{"formula": "gaseous NiCl2(NHMe2)", "case": "name: dichloro(dimethylamine)nickel", "xc": "r²SCAN-D4//ωB97X-D3(BJ)", "remark": "not checked against measurements", "vertical ionization energy [eV]": 9.00, "vertical electron affinity [eV]": 1.66, "adiabatic electron affinity [eV]": 1.70, "anion vertical detachment energy [eV]": 1.89}
{"formula": "bare α-Al2O3(0001)", "case": "gain peak (mostly the antisymmetric deformation of CH3 bonded to N) in the infrared difference spectrum (after less before, reacting groups only, field normal to the surface, 20 cm-1 line width) of the step SiMe3(NMe2) → SiMe3* + NMe2*, 1.4 nm² cell", "xc": "r²SCAN+rVV10", "remark": "not checked against measurements; the product may have lower forms", "infrared intensity gained (per cell, as that of one line of the same height) [km/mol]": 7.2}
{"formula": "amorphous In-Ga-O with In:Ga = 3:1", "case": "O atom (bonded to 3 In and 1 Ga; 3.37 Å from the defect) at interstitial H (charge -1; as H on metal; nearest metals In at 1.8 Å, In at 2.0 Å, Ga at 2.8 Å, In at 3.0 Å and Ga at 3.7 Å)", "xc": "DFT (r2SCAN)", "remark": "not checked against measurements; a learned potential made the glass; usually not the lowest form at this charge; without the cell's charged background, about 0.2 eV higher per unit of positive charge; with the core hole its sign may differ", "initial-state O 1s binding-energy shift (relative to its element's mean in the defect-free film) [eV]": 0.12, "initial-state O 1s binding-energy shift (relative to the same atom without the defect) [eV]": -0.10}
{"formula": "Al(110) surface carrying 8.9 adsorbed oxygen atoms per nm², with no termination before adsorption", "case": "reaction O(g) → O(surface), 0.90 nm² cell", "xc": "r²SCAN+rVV10", "remark": "this method missed its lab check; a rebuilt layer, which a real surface needn't reach", "mean reaction energy (from zero up to this coverage) [eV]": -7.64}
{"formula": "diamond (carbon)", "case": "substitutional Pd, charge +2, no free-carrier scattering, 1e20 defects/cm³", "xc": "r²SCAN + T-matrix and Boltzmann transport", "remark": "this method missed its lab check on dopants that give free carriers", "mean phonon-defect scattering rate (4 THz) [ns⁻¹]": 10, "mean phonon-defect scattering rate (6 THz) [ns⁻¹]": 1100, "mean phonon-defect scattering rate (8 THz) [ns⁻¹]": 64, "mean phonon-defect scattering rate (12 THz) [ns⁻¹]": 41, "mean phonon-defect scattering rate (16 THz) [ns⁻¹]": 88, "mean phonon-defect scattering rate (24 THz) [ns⁻¹]": 110}
{"formula": "hydrogenated amorphous silicon carbide (SiC:H) with 42% H (modelled as Si40C44H60)", "case": "reaction Si-H + HF → Si-F + H2 of one molecule with one Si-H bond, at one 1.49 Å bond picked for a low transition state, with the attacked Si bonded to H at 1.49, C at 1.86, C at 1.90 and C at 1.92 Å, and the leaving H to 1 Si, before the molecule comes", "xc": "r²SCAN+rVV10", "remark": "the glass is a bond-switching model", "Bader charge of the attacked Si [e]": 2.72, "Bader charge of the leaving H [e]": -0.67}
{"formula": "silicon carbide", "sg": "P6_3mc, no. 186", "case": "As_C at a single Shockley stacking fault (1SSF) of type (3,1) on (0001), 4H polytype, Zhdanov numbers counted towards the Si face, charge +1, relative to its cubic site in the bulk on the polar fault's lower-energy side", "xc": "r²SCAN (VASP)", "remark": "not checked against measurements; uncertain by about 0.005 eV from the potential step across the fault", "site energy (0.9 Å from the fault's middle towards the cation face, in cubic stacking) [eV]": 0.108, "site energy (1.6 Å from the fault's middle towards the anion face, in cubic stacking) [eV]": 0.008, "site energy (3.5 Å from the fault's middle towards the cation face, in hexagonal stacking) [eV]": 0.073, "site energy (4.1 Å from the fault's middle towards the anion face, in hexagonal stacking) [eV]": 0.007, "site energy (14.2 Å from the fault's middle towards the anion face, in hexagonal stacking) [eV]": 0.003}
{"formula": "ZrO2 in the tetragonal P42/nmc structure with Ba replacing 3.12% of the cations, charge-balanced by vacancies on 1.56% of the O sites", "case": "clamped to the polar phase's (001) plane at -1% biaxial strain, in its own lowest orientation, one quasi-random Zr31BaO63 cell", "xc": "DFT (LDA)", "remark": "the same calculation in r2SCAN+rVV10 missed its lab check", "energy relative to the polar Pca21 film [meV per formula unit]": 16.1}
{"formula": "reaction TaI5(g) + 7/3 [AlCl3]2(g) + 7 H2(g) → Al3Ta(s) + 5/3 AlI3(g) + 14 HCl(g)", "xc": "CCSD(T) with measured sublimation enthalpies and rev-vdW-DF2's formation energy of the solid", "reaction enthalpy at 298 K [eV]": 14.73}
{"formula": "F on O's site in amorphous In-Ga oxide (In:Ga = 1:1)", "case": "at an O site originally bonded to Ga at 1.98 Å, Ga at 2.04 Å, In at 2.16 Å, In at 2.54 Å", "xc": "hybrid DFT (HSE06)", "remark": "a learned potential made the glass; not checked against measurements; one site in one model", "reaction energy of filling the O vacancy (negative if favourable) (from ½F2, charge 0 when empty and +1 when filled, Fermi level at the conduction band minimum) [eV]": -4.89, "reaction energy of filling the O vacancy (negative if favourable) (from ½F2, charge +2 when empty and +1 when filled, Fermi level at the conduction band minimum) [eV]": -5.07}
{"formula": "one F atom replacing one O atom in a-InGaZnO4 at a reduced density of 5.53 g/cm³", "case": "at an O site originally bonded to Ga at 1.91 Å, Zn at 2.01 Å, Zn at 2.03 Å, Zn at 2.19 Å, Fermi level at the conduction band minimum, against ½F2 and ½O2", "xc": "HSE06 (relaxed in HSE06)", "remark": "a learned potential made the glass; not checked against measurements; one site in one model", "formation energy (charge +1) [eV]": -1.03, "formation energy (charge -1) [eV]": -0.17}
{"formula": "CuAu-ordered GaAlAs2", "sg": "P-4m2", "case": "Cr on Ga's site, an ordered alloy, with the pure elements as reservoirs", "xc": "hybrid DFT (HSE06)", "remark": "a hybrid suits this metal reservoir poorly; not checked against measurements", "formation energy with Fermi level in mid gap [eV]": 1.41, "most stable charge with Fermi level in mid gap [e]": -1, "formation energy with Fermi level at valence band top (charge +1) [eV]": 1.35, "formation energy with Fermi level at valence band top (charge 0) [eV]": 1.54, "formation energy with Fermi level at valence band top (charge -1) [eV]": 2.33, "formation energy with Fermi level at valence band top (charge -2) [eV]": 4.12}
{"formula": "amorphous 4:2:3 indium-gallium-zinc oxide", "case": "O atom (bonded to 1 In and 2 Ga at 1.84 to 2.34 Å), defect-free, quenched sample 5", "xc": "r²SCAN with semicore states", "remark": "such values missed their lab check; a learned potential made the glass", "quadrupole coupling C_Q of ¹⁷O [MHz]": 5.43}
{"formula": "WF6 adsorbed on GaN(0001), with OH on three in four of the top Ga atoms and H2O on the rest", "case": "coverage 0.95 per nm², intact", "xc": "r²SCAN+rVV10", "remark": "not checked against measurements; the slab has an unscreened polarization field; the surface is metastable, as it has a lower form; a bond of the surface opens", "adsorption energy (negative if bound) [eV]": -1.72}
{"formula": "(2×2) phase of fcc-site O on Ir(111) at 1/4 ML coverage", "case": "C atom (in C6H19N3Si; bonded to 3 H and N; one of 6 alike) of reacted SiH(NMe2)3 (rearranged), coverage 0.98 per nm²", "xc": "PBEsol ΔSCF on r²SCAN+rVV10 geometries", "remark": "its lab check passed, but had no case like this; other products may be lower", "core-level C 1s binding energy (from the Fermi level, calibrated to one measured line) [eV]": 285.53}
{"formula": "ordered Hf0.5Zr0.5O2", "sg": "Cmmm, no. 65", "case": "C interstitial defect, in the growth that favours it most, with chemical potentials relative to the elements of 0 eV for C", "xc": "r²SCAN with HSE06 band edges", "remark": "a lower state may be missing; not checked against measurements", "formation energy with Fermi level at valence band top (charge +4) [eV]": -6.86, "formation energy with Fermi level at valence band top (charge +3) [eV]": -3.19, "formation energy with Fermi level at valence band top (charge +2) [eV]": -0.60, "formation energy with Fermi level at valence band top (charge +1) [eV]": 2.84, "formation energy with Fermi level at valence band top (charge 0) [eV]": 5.69, "formation energy with Fermi level at valence band top (charge -1) [eV]": 8.96}
{"formula": "reaction in which two HF molecules split the Si–O bond of Si(OSiH3)2(CH3)–OSiH3 (a cluster model of a low-dielectric-constant organosilicate) in water", "case": "3 further explicit waters, etchant at 1 mol/L, its parts already together, direct path with no adduct", "xc": "ωB97M-V/SMD//B3LYP-D4", "remark": "this method missed its lab check", "gas-phase electronic part of the Gibbs energy barrier at 25 °C [kJ/mol]": 48.2, "continuum solvation part of the Gibbs energy barrier at 25 °C [kJ/mol]": -39.2, "zero-point part of the Gibbs energy barrier at 25 °C [kJ/mol]": 3.0, "thermal enthalpy part of the Gibbs energy barrier at 25 °C [kJ/mol]": -4.2, "entropic (-TΔS) part of the Gibbs energy barrier at 25 °C [kJ/mol]": 67.6}
{"formula": "titanium mononitride", "sg": "Fm-3m, no. 225", "case": "Na diffusing by the vacancy mechanism, on Ti's site, paired with a vacancy of Ti", "xc": "PBEsol on r²SCAN geometries", "remark": "not checked against measurements; activation energies built on it missed their lab check", "migration barrier (in all three dimensions) [eV]": 3.92, "top of the highest hop in which the guest moves (above the lowest guest-vacancy pair) [eV]": 2.57}
{"formula": "HF-modified β-Ga2O3(010) (1.5 HF nm⁻² adsorbed, hydroxylated starting surface with terminal/bridging OH = 5.8/5.8 nm⁻²)", "case": "removal of one surface atom as H2O(g), 1.37 nm² cell", "xc": "RPBE//r²SCAN+rVV10", "remark": "not checked against measurements; an upper bound", "removal energy (at the easiest site found, with any ligands taken from the surface) [eV]": 0.30}
{"formula": "the gas-phase dissociative electron attachment e⁻ + ZrCl4(C2H4) → ZrCl3(C2H4)⁻ + Cl", "xc": "B2GP-PLYP-D3(BJ)//ωB97X-D3(BJ)", "remark": "not checked against measurements", "thermochemical threshold energy at 0 K [eV]": 1.59}
{"formula": "GaN (P63mc) with Mg on 2.78% of the Ga sites (1.2×10²¹ cm⁻³)", "case": "periodic array of neutral dopants, at the undoped r2SCAN lattice", "xc": "DFT (r2SCAN)", "remark": "not checked against measurements", "change from spin-orbit coupling in the Fermi level's depth in the band (undoped host with as many holes in rigid bands) [eV]": 0.002}
{"formula": "Si nitride Si-N scission by HF (Si(NH2)3-NH2 cluster, aqueous phase)", "case": "3 further explicit waters, etchant at 1 mol/L, an alternative to the lowest path found, associative path", "xc": "ωB97M-V/SMD//B3LYP-D4", "remark": "this method missed its lab check; ωB97M-V's Si-N barriers are far below those from measured etch rates", "Gibbs energy barrier at 25 °C (largest rise from the reactants or any minimum reached first) [kJ/mol]": 16.5}
{"formula": "gas-phase reaction B(NMe2) → B + NMe2", "xc": "ωB97M-V//PBE0-D3(BJ)", "remark": "not checked against measurements", "bond dissociation enthalpy at 298 K [kJ/mol]": 512.9, "Gibbs energy of reaction at 298 K and 1 bar [kJ/mol]": 470, "Gibbs energy of reaction at 500 K and 1 bar [kJ/mol]": 441, "Gibbs energy of reaction at 700 K and 1 bar [kJ/mol]": 413}
{"formula": "P21/c phase of ZrO2", "case": "clamped to the polar phase's (011) plane at +2% biaxial strain, in its own lowest orientation", "xc": "r²SCAN+rVV10", "remark": "not checked against measurements", "shortest edge of the pseudocubic cell [Å]": 4.939, "middle edge of the pseudocubic cell [Å]": 5.049, "longest edge of the pseudocubic cell [Å]": 5.376}